DFT results

At the HSE06 level, the (10-10) facet of trigonal Ca1 Mg2 S3 in P-3m1, No. 164 (film thickness 9.8 Å) shows an ionization energy of 4.88 eV. At the HSE06 level, the (110) facet of monoclinic Lu2 O7 Zr2 in C2/m, No. 12 (film thickness 16.3 Å) shows an ionization energy of 7.53 eV. At the WC level, the (010) surface of Mg2ZnO3 in Cmmm (6.4 Å film) shows an ionization energy of 4.48 eV. At the HSE06 level, the (110) facet of orthorhombic sodium peroxide (NaO) in Cmce, No. 64 (film thickness 4.3 Å) shows an ionization energy of 4.04 eV. At the HSE06 level, the (010) surface of MnBiS2Cl in Pnma (7.7 Å film) (remark: not the ground state) shows an ionization energy of 6.13 eV. According to HISS, the (010) facet of orthorhombic Al1 La1 Lu2 O6 in Pmn21, No. 31 (film thickness 11.1 Å) has an ionization energy of 6.10 eV. At the r²SCAN level, a (111) slab of Br6 Rb2 Zr1 (~12 Å thick, indexed on the ordered crystal's axes) shows an ionization energy of 6.61 eV. At the HSE06+D3 level, a two-dimensional (2D) nanosheet of monoclinic Bi1 Sb1 Sc2 Te6 in Pm, No. 6 (thickness 1 layer) (remark: doubtful) shows an ionization energy of 4.94 eV. According to HSE12s, the (100) facet of orthorhombic LuFeO3 (film thickness 5.5 Å) has an ionization energy of 6.48 eV. According to GGA-PBEsol, the (100) facet of tetragonal ordered Sn0.8Ge0.2Te in I4, No. 79 (film thickness 19.7 Å) has an ionization energy of 4.33 eV. At the r2SCAN+SOC level, the (001) facet of monoclinic Al1 Au1 S2 in C2/c, No. 15 (film thickness 8.8 Å) shows an ionization energy of 5.80 eV. At the GGA-PBEsol level, the (10-11) facet of rhombohedral yttrium(III) selenide (Y2Se3) in R-3c, No. 167 (film thickness 11.7 Å) shows an ionization energy of 5.50 eV.